| Crystal | Space group | System | Theory | ΔE$_f$ [eV/atom] |
|---|---|---|---|---|
| rhombohedral CoTeO$_3$ | R-3, #148 | - | r²SCAN+U | -1.2 |
| cubic Na$_2$LiAlF$_6$ | Fm-3m, #225 | - | PBE0 | -3.3 |
| NaCu2F6 | P41 | - | r2SCAN | -2.0 |
| Cs2HgI4 | P21/m | - | PBE | -1.1 |
| Mn2FeMoO6 | P1 | - | r²SCAN+U | -1.9 |
| monoclinic La$_4$PI$_5$ | C2/m, #12 | - | r²SCAN+rVV10 | -1.7 |
| HfTa3Os8Al4 | Pm-3m | no spin | r2SCAN | -0.6 |
| rhombohedral Li$_8$AlSn | R-3m, #166 | - | r2SCAN | -0.2 |
| tetragonal ScZrBi | I4/mmm, #139 | - | PBE | -0.5 |
| KAuI3 | P21/c | - | r²SCAN+rVV10 | -0.7 |
| cubic PtIn$_2$ | Fm-3m, #225 | - | r2SCAN | -0.6 |
| tetragonal BaRuSi | P4/nmm, #129 | - | r²SCAN+rVV10 | -0.6 |